According to rev-vdW-DF2, a parallel bilayer of GaSe sliding from AbbA BccB to AbbA CaaC stacking (at -2% biaxial strain, sites lettered from the bottom, anions in capitals) (remark: the same calculation in r2SCAN+rVV10 missed its lab check; sensitive to the choice of valence shells) has a shear domain wall width (Frenkel-Kontorova model) of 4.54 nm.
At the optB86b-vdW level, an antiparallel CdI$_{2}$-type ZnCl$_{2}$ bilayer sliding from AbC AcB to AbC BaC stacking (site order: bottom to top, uppercase = anion) (remark: the same calculation in r2SCAN+rVV10 missed its lab check) shows a shear domain wall width (Frenkel-Kontorova model) of 3.15 nm.